At the rVV10 level, 1T-HfS2 [P-3m1] (at 4 GPa) shows a lowest optical phonon at the zone centre (negative if imaginary) of 150.5 cm⁻¹.